Calculations on dissolved Pd in ZrN [Fm-3m] (rich limits set by the pure elements or spontaneous vacancies, ignoring other compounds) with RPBE on r2SCAN geometries (remark: the same calculation in r2SCAN missed its lab check) yield a Zr-rich equilibrium activation enthalpy of diffusion via V_N, with its most stable site as the zero of energy of 3.09 eV and an equilibrium activation energy for diffusion by the N vacancy mechanism, relative to its most stable site (N-rich limit) of 7.92 eV.

Calculations on Fe dissolved in hexagonal vanadium nitride (VN) [P-6m2] (Δμ_i ≤ 0 and vacancy E_f ≥ 0 as the only bounds on the rich limits, no limits from other compounds) with RPBE on r2SCAN geometries (remark: the same calculation in r2SCAN missed its lab check; this route is in doubt) yield an equilibrium activation energy Q for diffusion via N vacancies in the V-rich limit, measured from its lowest-energy site of 5.26 eV and an equilibrium activation energy for diffusion by the N vacancy mechanism, relative to its most stable site (N-rich limit) of 11.10 eV.